Simulation summary

Compound; Space group; System; Theory; Result; experiment
monoclinic RhCu₂Se₄; P2/m; -; r2SCAN+D3(BJ)-ATM; volume 18.9 Å³ per atom; -
Chevrel-phase Mo₃Te₄; -; bromine atom occupying a tellurium lattice site (3-fold site), 1 in 16; DFT-PBEsol; substitution energy -0.73 eV; -
rhombohedral Hf₂CSb; R3̄m; -; DFT-r2SCAN; "lattice constant a 3.435 Å; lattice constant c 20.66 Å"; -
GaAlAsSb; Cm; (010) surface, 8.0 Å film; HSE03; work function 4.68 eV; -
V2Ru; P-3m1; (10-11) surface, 10.7 Å film; DFT-HSE06; calculated band gap 0.00 eV; -
triclinic Ga₅Al₃N₄P₄; P1; -; DFT-r2SCAN; "hole mass (harmonic mean over directions) 0.455 m_e; energy of mixing from Ga2NP and Al2NP in the Cm structure 18.80 meV/atom"; -
cubic Cr₂WTa; Fm3̄m; (110) facet, 6.4 Å film; r2SCAN+rVV10; density of states within about 0.2 eV of the Fermi level 1.247 states/eV per atom; -
HgS; Pmmn; -; DFT-PBEsol; calculated smallest direct gap 0.328 eV; HgS (red, P3121): band gap 2.07 eV